First-principles data

When the (010) facet of monoclinic Ru1 Si1 Ta1 (P21/m, no. 11) (5.6 Å film) is calculated with r2SCAN+SOC, the work function is 4.61 eV.
We ran MS0 on tetragonal Cs5 Hg19 (I4/m, no. 87) (remark: doubtful: it includes the strain energy of another functional's geometry) and found that its formation energy is -0.29 eV per atom.
We ran r²SCAN on S substituting for Se (site 3 of 3) in Sc6BSe5 (C2/m) (1 in 15) and found that its lattice constant a is 6.611 Å, its lattice constant b is 11.42 Å, its lattice constant c is 6.572 Å, its mean distance from the doped site to its 6 nearest neighbours is 2.738 Å and its change in volume per atom is -0.684 %.
We ran GGA-PBEsol on the (11-20) facet of hexagonal Sc1 Se1 (P-6m2, no. 187) (12.6 Å film) and found that its density of states within about 0.2 eV of the Fermi level is 1.055 states/eV per atom.